DFT results

Calculations on a trivalent carbon defect bonded to three silicon atoms near the interface of SiO₂ on the polar faces of 4H-SiC (0.8 Å into the 4H-SiC from interface 2, the C face, (000-1), of 4H-SiC against SiO2, total charge +1, reaction: among the atoms of C-H + H in a bond of the channel, a step that breaks C-H and Si-H and forms C-H and C-Si) with r²SCAN (remark: one path at one site in one model; the same calculation in HSE06 missed its lab check) yield an energy of the initial state relative to the neutral dangling bond alone, H2 in the gas and a hole at the valence edge of 4H-SiC of -1.50 eV.